Calculated properties

OH-terminated α-cristobalite SiO2(101) with 4.9 single Si-OH groups per nm², band of the rock of CH2 bonded to C and Mo (mixed with the rock of CH3 bonded to C; one mode per cell) at the reacting site after the step O-MoCl4* + BEt3 → O-MoEtCl3* + BEt2Cl (earlier: MoCl5 binds at O-H and loses Cl as HCl), lateral cell size 1.6 nm² by PBEsol (remark: such values missed their lab check in r2SCAN+rVV10; the product may have lower forms) -> harmonic frequency 737 cm-1